{"compound": "OH-covered m-HfO2(-111) (terminal hydroxyls: 2.3 nm⁻², bridging hydroxyls: 2.3 nm⁻²)", "system": "reaction O-H* + MoOCl4 → O-MoOCl3* + HCl, cell footprint 1.31 nm²", "method": "r2SCAN+rVV10", "d(Mo–O) of the new bond in the product [Å]": 1.79}